First-principles data

[r2SCAN] (Mg, Si)-codoped w-GaN with Mg on 8.33% and Si on 8.33% of cation sites, (0001) film, in-plane biaxial strain 0%, a single quasi-random Ga₄₀Mg₄Si₄N₄₈ configuration (remark: the same calculation in HSE06 missed its lab check): theoretical energy band gap (counting any defect levels) = 2.25 eV